{"formula": "FeCo2NiPd", "sg": "P-1", "case": "P-1 atomic arrangement with 60% mixed pairs", "xc": "PET-OMat-S (machine-learned potential)", "configurational energy relative to the ordered P-1 structure containing 80% unlike pairs [meV/atom]": 10.37}